Calculated properties

- nickel monoaluminide (NiAl) in Pm-3m, substitutional Fe on the Al site: RPBE (remark: not checked against measurements) E_f − E_f,min for Fe sites, Ni-rich limit bounded by zero native defect formation energy 0.00 eV, E_f − E_f,min for Fe sites, Al-rich limit bounded by zero native defect formation energy 1.44 eV, defect formation energy relative to the lowest-energy Fe site, with chemical potentials halfway between their extremes 0.53 eV